At the vdW-DF level, Cu$_3$BrI$_2$ in Cc, #9 shows an average volume per atom of 28 Å³/atom.
According to PET-OMat-S (machine-learned potential), NbNiCu$_2$ in F-43m, #216 has a bulk modulus of 170 GPa.
At the PBEsol level, CoAg2Cu2 in R3m (+1% biaxial strain in the (0001) plane) shows a strain perpendicular to the (0001) plane of -0.806 %.
According to PBEsol, HfZrNbN$_3$ in P-3m1, #164 (biaxially strained by +1.5% in the (0001) plane) has a D(E) averaged from about 0.4 eV below to about 0.4 eV above E$_F$ of 0.356 states/eV per atom, a strain energy E$_s$ of 7.137 meV per atom and a ⟨σ$_∥$⟩ (tension positive) of 7.123 GPa.